{"compound": "4H-SiC", "system": "Be-on-C substitution (Be_C), 4H polytype, charge +4, on the C site with 4 Si at 1.89 Å, atom: Be with 3 C at 1.83 Å and 6 Si at 2.31 to 2.39 Å, part of the defect", "method": "PBEsol ΔSCF on r²SCAN geometries", "remark": "such values missed their lab check, which had only other elements", "Be 1s core-level shift with respect to Be_Si in the -2 charge state [eV]": 4.75}